First-principles data

fluorite-type CoSi2 [Fm-3m], (111) surface, 9.2 Å film by r2SCAN → surface energy 1.74 J/m2
PbSiGe$_{2}$ [No. 160], (11-20) facet, film thickness 8.3 Å by PBE (remark: doubtful: it includes the strain energy of another functional's geometry) → surface energy 0.56 J/m2